First-principles data

Formula & System & Functional & Remark & Result \\
\hline
amorphous HfO$_2$ with 6.7 OH per 100 Å² of surface & reaction Ru(tmm)(CO)3 → Ru(tmm)(CO)2* + CO (Ru(tmm)(CO)3 = tricarbonyl(trimethylenemethane)ruthenium) at a full inhibitor layer of aniline (bound by aniline + OH* → C6H6N* + H2O; 4.2 per nm²), less one molecule per cell,, cell footprint 1.19 nm², gas pressure set to 10 Pa & transition-state theory on optB88-vdW//r2SCAN+rVV10 & not checked against measurements; from a constrained structure, not a true saddle; one patch of a glass that a learned potential made; with estimated vibrations & log10(net TOF / s⁻¹) at 150 °C, without competing reactions -21.2; log10(net TOF / s⁻¹) at 250 °C, without competing reactions -17.2; log10(net TOF / s⁻¹) at 350 °C, without competing reactions -14.5 \\
amorphous SiO$_2$ with 4.1 OH per 100 Å² of surface & reaction O-[C3H9Si]* + HfCl4 → O-HfCl3* + [C3H9Si]Cl at a full inhibitor layer of (dimethylamino)trimethylsilane (bound by SiMe3(NMe2) + H* → SiC3H9* + C2H7N; 2.8 per nm²), cell footprint 1.45 nm², gas pressure set to 10 Pa & transition-state theory on HSE06-D3(BJ)//r2SCAN+rVV10 & not checked against measurements; one patch of a glass that a learned potential made; the slab has a lower form; with estimated vibrations & log10(net TOF / s⁻¹) at 150 °C, without competing reactions -11.8; log10(net TOF / s⁻¹) at 250 °C, without competing reactions -9.8; log10(net TOF / s⁻¹) at 350 °C, without competing reactions -8.3 \\
amorphous Si$_3$N$_4$ with 4.3×10¹⁴ cm⁻² NH$_2$ and 4.3×10¹⁴ cm⁻² NH & reaction Hhfac → C5HO2F6* + H* (Hhfac = hexafluoroacetylacetone (enol)), cell footprint 1.16 nm², gas pressure set to 10 Pa & transition-state theory on ωB97M-V//r2SCAN+rVV10 & r2SCAN+rVV10 missed its lab check on sticking probabilities; its edge-sharing tetrahedra may be unusually reactive; no saddle was found; one patch of a glass that a learned potential made; the product can fall back, so it assumes a further step that takes 1 s; the slab has a lower form & log10(net TOF / s⁻¹) at 150 °C, without competing reactions 2.5; log10(net TOF / s⁻¹) at 250 °C, without competing reactions -0.6; log10(net TOF / s⁻¹) at 350 °C, without competing reactions -2.7; log10(net TOF / s⁻¹) at 450 °C, without competing reactions -4.2 \\
clean tungsten (110) surface & reaction [C5H7O2]* + Mo(C6H6)2 → [C5H7O2]Mo(C6H6)* + C6H6 at a full inhibitor layer of acetylacetone (enol) (bound by Hacac → C5H7O2* + ½ H2; 2.7 per nm²), cell footprint 1.48 nm², gas pressure set to 10 Pa & transition-state theory on r2SCAN+rVV10 & not checked against measurements; a spectator ligand has slipped on or left its metal; a structure isn't fully relaxed; from a constrained structure, not a true saddle; with estimated vibrations & log10(net TOF / s⁻¹) at 150 °C, without competing reactions -18.3; log10(net TOF / s⁻¹) at 250 °C, without competing reactions -15.1; log10(net TOF / s⁻¹) at 350 °C, without competing reactions -12.9 \\